Simulation summary

Within DFT (PBE), LiSr$_{2}$Ca$_{2}$GaAs$_{4}$ in Cm is found to have a mixing energy relative to LiCa$_{4}$GaAs$_{4}$ and LiSr$_{4}$GaAs$_{4}$ in the Cm structure of 16.42 meV/atom.
ordered GaAs$_{0.5}$Sb$_{0.5}$ (010) in Pmc2$_{1}$ (film thickness 21.9 Å) was studied in vdW-DF-cx (remark: doubtful: it includes the strain energy of another functional's geometry), where its γ$_{surf}$ equals 0.57 J/m².
Within DFT (PBEsol), the (010) surface of TaW2Ge2Si4 in Cm (9.2 Å film) is found to have a calculated energy band gap of 0.00 eV.
Within hybrid DFT (HSE06), a sheet of SnSiS2Te2 is found to have a calculated energy band gap of 0.00 eV.
Within DFT (PBE), a neutral W vacancy in HfWN$_{2}$ in P-6m2 (simulation box of 36 atoms) is found to have a density of electronic states g(E) within roughly 0.4 eV on either side of the Fermi level of 0.368 states/eV per atom.
Within DFT (PBE), ordered Sc$_{0.5}$In$_{0.5}$N (110) in P4/mmm (film thickness 9.1 Å) (remark: doubtful: it includes the strain energy of another functional's geometry) is found to have a γ$_{surf}$ of 0.82 J/m².
Within DFT (PBE), WRu (11-20) in R-3m (film thickness 5.5 Å) (remark: doubtful: it includes the strain energy of another functional's geometry) is found to have a γ$_{surf}$ of 2.76 J/m².
An Al-for-Si substitution (site 8 of 8) in ordered Hf$_{0.375}$Ti$_{0.625}$Si in Pm (with 12.5% aluminum) was studied in DFT (PBE), where its density of electronic states g(E) within roughly 0.4 eV on either side of the Fermi level equals 0.394 states/eV per atom.
Within DFT (PBEsol), a neutral Nb vacancy in MoNbTe4 in P-6m2 (24-atom cell) is found to have a density of electronic states g(E) within roughly 0.4 eV on either side of the Fermi level of 0.353 states/eV per atom.
Within DFT (PBE), Ta$_{3}$TiC$_{4}$ in Pm-3m is found to have an a of 4.447 Å.
WMo$_{6}$ (110) in C2/m (film thickness 4.3 Å) was studied in DFT (PBE), where its density of electronic states g(E) within roughly 0.2 eV on either side of the Fermi level equals 1.173 states/eV per atom.
Within DFT (r2SCAN), Al$_{3}$NPAs (11-20) in P3m1 (film thickness 3.7 Å) is found to have an electron affinity χ of 3.67 eV.
A neutral O vacancy in MnO in R-3m (28-atom cell) was studied in DFT (r2SCAN), where its total spin moment per cell equals 0.000 μ_B and its maximum local spin moment equals 4.449 μ_B.
Within DFT (PBE), barium ferroniobate in P4/mmm (remark: not the ground state) is found to have a density of electronic states g(E) within roughly 0.4 eV on either side of the Fermi level of 0.225 states/eV per atom, a spin polarization near the Fermi level of -37.52 % and a maximum local spin moment of 3.308 μ_B.
Within r2SCAN+D3(BJ), a F-for-O substitution (site 3 of 4) in K$_{6}$Si$_{2}$O$_{7}$ in P2$_{1}$/c (1-in-14 replacement) (remark: doubtful: it includes the strain energy of another functional's geometry) is found to have an energy of substitution of 1.63 eV.
Within PBE+D3(BJ), a P-for-Te substitution in MoSeTe in R3m (1-in-16 replacement) is found to have a calculated max. energy gap near E$_{F}$ of 0.507 eV and a calculated electronic gap between occupied and empty levels of 0.000 eV.